Computed values

R-3m RbTbSe2(10-11) on I41/a BaAu2O4(100) by r2SCAN+rVV10 => ideal work of separation 1.63 J m⁻², shortest interfacial contact distance 1.85 Å, interface dipole -1.73 eV
cubic BeTe(110) on rhombohedral BaTiO$_{3}$(11$\bar{2}$0), fit 2 by r2SCAN+rVV10 with HSE06 band edges => hole barrier from BeTe into BaTiO$_{3}$ 3.22 eV, electron barrier from BaTiO$_{3}$ into BeTe 1.94 eV